Calculated properties

Ti$_2$CIn MAX phase
functional: PBEsol
DOS within ~0.2 eV of E$_F$: 0.303 states/eV per atom

rock salt titanium carbide (Fm-3m, cubic), under an applied pressure of 9 GPa
functional: r2SCAN
DOS within ~0.2 eV of E$_F$: 0.128 states/eV per atom
ħω_p (directional average): 3.842 eV
⟨ρλ⟩ (orientational average): 23.14 10⁻¹⁶ Ω m²